Compound; Symmetry; Case; Method; Remark; Result
CeSi2; I41/amd; -; hybrid DFT (HSE06); -; density of states N(E) averaged over approximately E_F ± 0.2 eV 0.914 states/eV per atom
hexagonal IrRhZn4Si2 (11-20) surface; P-6m2; slab thickness = 6.0 Å; r2SCAN+SOC; doubtful; density of states N(E) averaged over approximately E_F ± 0.2 eV 0.428 states/eV per atom
cubic Cu3Si (111) surface; Pm-3m; slab thickness = 4.2 Å; hybrid DFT (HSE06); -; density of states N(E) averaged over approximately E_F ± 0.2 eV 0.275 states/eV per atom
monoclinic AsP; P21/m; -; vdW-DF2; -; density of states N(E) averaged over approximately E_F ± 0.2 eV 0.107 states/eV per atom
α′-Ag3In (111) surface; -; slab thickness = 4.8 Å; DFT (r2SCAN); doubtful: the k-mesh, or the interpolation on it, may be too coarse; density of states N(E) averaged over approximately E_F ± 0.2 eV 0.162 states/eV per atom
tetragonal RuRh8 (100) surface; I4/mmm; slab thickness = 16.0 Å; hybrid DFT (HSE06); -; density of states N(E) averaged over approximately E_F ± 0.2 eV 0.817 states/eV per atom
hexagonal TiPo (10-10) surface; P63/mmc; slab thickness = 12.9 Å; DFT (PBEsol); -; density of states N(E) averaged over approximately E_F ± 0.2 eV 0.937 states/eV per atom
La2Pd2Cu; Immm; (100) surface, 9.1 Å film; DFT (r2SCAN); -; density of states N(E) averaged over approximately E_F ± 0.2 eV 0.836 states/eV per atom
monoclinic TiTa2Nb6 (001) surface; C2/m; slab thickness = 5.0 Å; DFT (PBEsol); -; density of states N(E) averaged over approximately E_F ± 0.2 eV 1.449 states/eV per atom
orthorhombic HfAu5 (010) surface; Cmmm; slab thickness = 6.0 Å; DFT (PBEsol); -; density of states N(E) averaged over approximately E_F ± 0.2 eV 0.782 states/eV per atom
tetragonal TaWSi4 (110) surface; P4/mmm; slab thickness = 4.6 Å; DFT (r2SCAN); -; density of states N(E) averaged over approximately E_F ± 0.2 eV 0.615 states/eV per atom
tetragonal MgHf2Ir3; P4/mmm; -; DFT (r2SCAN); doubtful; density of states N(E) averaged over approximately E_F ± 0.2 eV 0.384 states/eV per atom
rhombohedral Co2AgCu (11-20) surface; R-3m; slab thickness = 3.9 Å; hybrid DFT (HSE06); -; "density of states N(E) averaged over approximately E_F ± 0.2 eV 0.255 states/eV per atom; spin polarization near the Fermi level -1.13 %; maximum atom-resolved spin moment 2.154 μ_B"
hexagonal ZrPd2Sb (10-10) surface; P63/mmc; slab thickness = 11.5 Å; DFT (PBEsol); -; density of states N(E) averaged over approximately E_F ± 0.2 eV 0.507 states/eV per atom
cubic TaNi2Al (110) surface; Fm-3m; slab thickness = 10.5 Å; DFT (PBEsol); -; density of states N(E) averaged over approximately E_F ± 0.2 eV 0.643 states/eV per atom
tetragonal Y4Au5In (110) surface; P4/mmm; slab thickness = 5.0 Å; DFT (r2SCAN); -; density of states N(E) averaged over approximately E_F ± 0.2 eV 0.758 states/eV per atom
orthorhombic Cu2In (001) surface; Cmcm; slab thickness = 8.5 Å; DFT (r2SCAN); -; density of states N(E) averaged over approximately E_F ± 0.2 eV 0.372 states/eV per atom
Zr2O; P42/mnm; -; DFT (r2SCAN); -; density of states N(E) averaged over approximately E_F ± 0.2 eV 0.460 states/eV per atom
tetragonal Nb3Ge2; P4/mbm; -; optB88-vdW; -; density of states N(E) averaged over approximately E_F ± 0.2 eV 0.626 states/eV per atom
tetragonal CaRuAsF (100) surface; P4/nmm; slab thickness = 8.1 Å; rev-vdW-DF2; -; density of states N(E) averaged over approximately E_F ± 0.2 eV 0.374 states/eV per atom
CaAuZn2; -; slab cut parallel to the (010) plane, about 10 Å thick, orientation given in the ordered crystal's axes, with magnesium in place of the outermost calcium; hybrid DFT (HSE06); doubtful; density of states N(E) averaged over approximately E_F ± 0.2 eV 0.423 states/eV per atom
cubic ScNi2Ga; Fm-3m; -; r2SCAN+rVV10; -; "density of states N(E) averaged over approximately E_F ± 0.2 eV 0.581 states/eV per atom; Fermi velocity averaged over the Fermi surface 4.853 10⁵ m/s"
tetragonal CoAl3 (100) surface; P42/mnm; slab thickness = 15.5 Å; DFT-LDA; -; density of states N(E) averaged over approximately E_F ± 0.2 eV 0.445 states/eV per atom
BaCrS3; P63/mmc; (10-10) surface, 17.1 Å film; hybrid DFT (HSE06); -; "density of states N(E) averaged over approximately E_F ± 0.2 eV 0.108 states/eV per atom; spin polarization near the Fermi level 74.25 %; maximum atom-resolved spin moment 2.414 μ_B"